| Crystal | Space group | Functional | Shear modulus [GPa] | Elastic modulus (E) [GPa] | Poisson's ratio σ | Volumetric mass density [g/cm^3] | Bulk modulus B [GPa] | Universal anisotropy |
|---|---|---|---|---|---|---|---|---|
| Sc4MgGa3 | #166 | r²SCAN | 41.2 | 105 | 0.27 | 4.41 | 75.5 | 2.5 |
| Sr8Ga2Sn | #12 | r²SCAN | 11.8 | 29.5 | 0.25 | 3.70 | 18.8 | 1.7 |
| Y2RhAuAl4 | Amm2 | r²SCAN | 56.1 | 141 | 0.26 | 6.34 | 94.3 | 0.64 |
| CsCuUTe3 | #63 | r2SCAN+rVV10 | 15.4 | 38.6 | 0.25 | 6.52 | 24.0 | 1.1 |
| α-FeC2O4·2H2O | - | r2SCAN+U+rVV10 | 16.3 | 42.2 | 0.29 | 2.52 | 20.8 | 5.9 |
| CuBe2GaSe4 | #121 | r²SCAN | 42.3 | 107 | 0.26 | 5.00 | 75.4 | 0.51 |
| CaRhGa4 | Pmma | r²SCAN | 48.3 | 121 | 0.26 | 6.47 | 83.4 | 0.28 |
| Sr3LaFe4O12 | Im-3m | r2SCAN+U | 99.1 | 250 | 0.26 | 5.85 | 173 | 0.07 |